DFT results

[r2SCAN meta-GGA] BeP2O6 [P61]: clamped-ion permittivity ε_∞ computed with the r2SCAN functional = 1.96
[r2SCAN+rVV10] InPtLa [P-62m, No. 189]: D_calc = 10.50 g cm⁻³, decomposition energy (negative if stable) = -64 meV atom⁻¹, cohesive energy per atom = 5.43 eV per atom, Fermi-level density of states = 0.77 per eV per atom
[r2SCAN+rVV10] MnKHO [Cmce, No. 64]: degree of spin polarisation of a current flowing in the best direction = 0.0 %, max. AM spin splitting = 0.00 eV, average AM spin splitting = 0.000 eV, energy of the lowest non-altermagnetic order relative to the lowest altermagnetic order = -132.6 meV per magnetic atom
[r2SCAN+U] VBaO3 [Cmc21, No. 36]: calculated minimum direct band gap = 2.07 eV